Calculations on the reaction Si2H6(g) + H* → SiH3* + SiH4(g) (exchange with a surface group; the molecule's Si atom gives one of its own H atoms to the leaving group, and takes the surface's) at a surface Si atom on H-covered Si(001)-2×1, strained by −1.5% in its plane (2.29 nm² cell) with r2SCAN+rVV10 (remark: not checked against measurements) yield an adsorption energy before reaction (negative if bound) of -0.32 eV, a reaction energy (from the separated reactants to the separated products) of -0.29 eV, a reaction energy (from the separated reactants to the adsorbed products, before desorption) of -0.43 eV and a desorption energy of the gaseous product of 0.15 eV.